Simulation summary

| formula | space group | functional | result |
|---|---|---|---|
| Sr2GaN(101) | Pnma | r²SCAN | surface energy 0.62 J/m² |
| InGa2AlO6 | C2/c | r²SCAN+rVV10 | density 5.73 g/cm³; energy above competing phases 43 meV/atom; cohesive energy 5.31 eV/atom |